Compound; Theory; Remark; Result
Fm-3m NbN(100) on Fm-3m CaO(100); r2SCAN+rVV10 with HSE06 band edges; this method failed a lab check: a barrier's change between two metals on one substrate; "Schottky barrier Φn 1.78 eV; Schottky barrier Φp 3.53 eV"
tetragonal barium tungstate (001) on cubic nickel oxide (100); r2SCAN+rVV10; -; "work of separation 0.829 J/m²; minimum distance across the interface d_min 2.16 Å; interfacial dipole -0.298 eV"